r2SCAN with HSE06 band edges run on AgTaO₃ [R3̄c, No. 167], W substituting for Ta (remark: further charges may be stable) finished: number of unpaired electrons per defect of charge +1 = 0.00, number of unpaired electrons per defect of charge 0 = 1, number of unpaired electrons per defect of charge -2 = 3
r2SCAN with HSE06 band edges run on cubic Y2O3 [Ia-3], Y vacancy, site 8a at 0 0 0 finished: number of unpaired electrons per defect of charge -2 = 1, number of unpaired electrons per defect of charge -3 = 0.00
r2SCAN+rVV10 with HSE06 band edges run on In₂AsP [P4̄m2, No. 115], As self-interstitial finished: number of unpaired electrons per defect of charge +1 = 0.00, number of unpaired electrons per defect of charge 0 = 1
r2SCAN with HSE06 band edges run on Sr₂NbN₃ [C2/c, No. 15], Nb self-interstitial finished: number of unpaired electrons per defect of charge +5 = 0.00, number of unpaired electrons per defect of charge +3 = 0.00, number of unpaired electrons per defect of charge +2 = 1, number of unpaired electrons per defect of charge 0 = 1, number of unpaired electrons per defect of charge -1 = 0.00
r2SCAN with HSE06 band edges run on MoTeO₆ [R3̄, No. 148], N substituting for O finished: number of unpaired electrons per defect of charge +3 = 0.00, number of unpaired electrons per defect of charge +2 = 1, number of unpaired electrons per defect of charge +1 = 0.00, number of unpaired electrons per defect of charge -1 = 0.00
r2SCAN+rVV10 with HSE06 band edges run on BiSb3Te6 [R-3m], Te on Bi's site finished: number of unpaired electrons per defect of charge +1 = 0.00, number of unpaired electrons per defect of charge 0 = 1
r2SCAN with HSE06 band edges run on Ca₄MgSi₂N₆ [Fddd, No. 70], vacancy on the Si sublattice finished: number of unpaired electrons per defect of charge +2 = 0.00, number of unpaired electrons per defect of charge +1 = 1, number of unpaired electrons per defect of charge 0 = 0.00, number of unpaired electrons per defect of charge -1 = 1, number of unpaired electrons per defect of charge -2 = 0.00, number of unpaired electrons per defect of charge -3 = 1
r2SCAN with HSE06 band edges run on AlSnSbO6 [P-31c], Al on Sn's site (remark: further charges may be stable) finished: number of unpaired electrons per defect of charge 0 = 1, number of unpaired electrons per defect of charge -1 = 0.00
r2SCAN with HSE06 band edges run on LiSbF₆ [R3̄, No. 148], Li self-interstitial (remark: further charges may be stable) finished: number of unpaired electrons per defect of charge +1 = 0.00, number of unpaired electrons per defect of charge 0 = 1
r2SCAN+rVV10 with HSE06 band edges run on GaAlSb2 [I-42d], interstitial Sb finished: number of unpaired electrons per defect of charge +1 = 0.00, number of unpaired electrons per defect of charge 0 = 1, number of unpaired electrons per defect of charge -1 = 0.00
r2SCAN with HSE06 band edges run on WSb₂O₆ [P1̄, No. 2], W-on-Sb antisite, 2i position, fractional coordinates 0.38, 0.92, 0.33 (remark: further charges may be stable) finished: number of unpaired electrons per defect of charge +3 = 0.00, number of unpaired electrons per defect of charge +2 = 1
r2SCAN+rVV10 with HSE06 band edges run on 2H-WS₂, H substituting for S finished: number of unpaired electrons per defect of charge +1 = 0.00, number of unpaired electrons per defect of charge 0 = 1, number of unpaired electrons per defect of charge -1 = 0.00
r2SCAN with HSE06 band edges run on Na₂BeB₂O₅ [C2/c, No. 15], vanadium substituting for Na finished: number of unpaired electrons per defect of charge +3 = 1, number of unpaired electrons per defect of charge +2 = 2, number of unpaired electrons per defect of charge +1 = 3, number of unpaired electrons per defect of charge -2 = 4
r2SCAN with HSE06 band edges run on SiO₂ [C222₁, No. 20], Li interstitial (remark: further charges may be stable) finished: number of unpaired electrons per defect of charge +1 = 0.00, number of unpaired electrons per defect of charge 0 = 1
r2SCAN with HSE06 band edges run on Ba3Te2O9 [P63/mmc], K on Ba's site, site 4f at 1/3 2/3 0.56 (remark: further charges may be stable) finished: number of unpaired electrons per defect of charge 0 = 1, number of unpaired electrons per defect of charge -1 = 0.00
r2SCAN with HSE06 band edges run on SrSc₂F₈ [C2/m, No. 12], Sr-on-Sc antisite (remark: further charges may be stable) finished: number of unpaired electrons per defect of charge 0 = 1, number of unpaired electrons per defect of charge -1 = 0.00